DFT results

| formula | symmetry | case | functional | remark | electron work function [eV] |
|---|---|---|---|---|---|
| (101) PdAuAl4 surface | P4/mmm | 3.4 Å film | TM | doubtful | 4.26 |
| (11-20) V2Mn3CoSi2 surface | R3m | 7.9 Å film | GGA-PBEsol | doubtful | 4.72 |
| Fe5Co3PtNi | P4mm | (110) surface, 5.8 Å film | r²SCAN | - | 4.82 |
| (110) TiTaNbIr surface | F-43m | 6.7 Å film | LDA | - | 4.21 |
| (001) rocksalt americium monophosphide surface | - | 11.2 Å film | GGA-PBEsol | - | 3.74 |
| (010) Ag6ZnGa5 surface | C2/m | 13.1 Å film | HSE | - | 4.23 |
| Ru2CuAl3 | Cmmm | (010) surface, 6.2 Å film | r²SCAN | - | 4.78 |
| (110) NbV4Pt5 surface | P4/mmm | 7.6 Å film | r²SCAN | - | 4.76 |
| Ti2Pd | - | (101) surface slab, about 12 Å thick, with Bi for the outermost Ti | HISS | - | 4.60 |
| (100) Ta8Pt surface | I4/mmm | 4.8 Å film | optB88-vdW | - | 3.96 |
| (0001) Au3SnBi3 surface | R-3 | 11.3 Å film | LDA | - | 4.58 |
| Sc2Ni6Si | - | (0001) film, about 11 Å thick (on the ordered crystal's own axes), with Pt for the outermost Ni | HISS | - | 4.62 |
| SrMg2Pt | R3m | (11-20) surface, 11.5 Å film | GGA-PBEsol | - | 3.15 |
| (110) CoNi2Cu surface | P4/mmm | 5.2 Å film | LDA | - | 4.84 |
| ZnAl | P4/mmm | (110) surface, 6.0 Å film | GGA-PBEsol | - | 4.50 |
| Zr2ZnAl | Amm2 | (010) surface, 10.1 Å film | HSE12s | - | 3.27 |
| (100) LaPdNiSb2 surface | P4/nmm | 4.6 Å film | LDA | - | 4.35 |
| (11-20) LiTbSe2 surface | R-3m | 4.0 Å film | GGA-PBEsol | - | 4.48 |
| (10-10) La2Ir surface | P-3m1 | 14.6 Å film | vdW-DF | - | 1.86 |
| (110) Sc2RuBi surface | P4/mmm | 6.9 Å film | EV93 | - | 3.35 |
| (001) CaMg4Ag2 surface | P42/mnm | 9.1 Å film | r²SCAN | - | 3.54 |
| (100) Cr4Ga surface | I4/m | 9.5 Å film | GGA-PBEsol | doubtful | 4.09 |
| (100) Pd3Se2 surface | Cmcm | 5.4 Å film | LDA | - | 5.17 |
| Pt5Ag6 | - | (100) surface slab, about 9 Å thick ({211} on the underlying cubic axes), with Pd for the outermost Pt | OFR2 | - | 4.68 |